First-principles data

With r²SCAN, we obtain for IrZr (Cmcm) a mass per unit volume of 12.94 g/cm3, an E_hull (compound itself excluded from the hull) of 32 meV per atom, a cohesive energy (E_coh) of 7.33 eV/atom and a total DOS at the Fermi energy of 0.64 per eV per atom.